Simulation summary

Task: estimate the LC-ωPBE-D3(BJ)/SMD//B3LYP-D4 result for Si–N bond scission in aqueous SiF3-N(CH3)SiH3, a molecular model of SiCN, by H2O with the aid of H3PO4 (3 further explicit waters, etchant at 1 mol/L, associative path) (remark: this method missed its lab check; no saddle was found, so a constrained structure stands in for it).
Answer: ΔG(TS5, Si-N breaking) at 25 °C relative to separated reactants 3.7 kJ/mol

Task: estimate the PBE0-D3(BJ)/SMD//B3LYP-D4 result for the cleavage of the Hf–O bond by H3PO4 in water for the Hf(OH)3-OHf(OH)3 cluster model of HfO2 (no further explicit waters, etchant at 1 mol/L, a path on which the metal first binds the new group) (remark: this method missed its lab check; includes the metal's uptake of water; the metal may hold too few waters; forms with a further bridge, which can be much lower, were left out).
Answer: ΔG(TS5, Hf-O breaking) at 25 °C relative to separated reactants -36.6 kJ/mol and free energy of the product complex with respect to the isolated reactants at 25 °C -50.0 kJ/mol